{"formula": "CuTe₂Zn", "sg": "R3m", "xc": "r2SCAN+rVV10", "average QTAIM atomic volume of Cu [Å^3]": 16.6, "average QTAIM atomic volume of Zn [Å^3]": 16.5, "average QTAIM atomic volume of Te [Å^3]": 35.8}
{"formula": "Al₉HfSc₂", "sg": "P4/mmm", "xc": "r²SCAN", "average QTAIM atomic volume of Sc [Å^3]": 11.5, "average QTAIM atomic volume of Hf [Å^3]": 17.1, "average QTAIM atomic volume of Al [Å^3]": 18.1}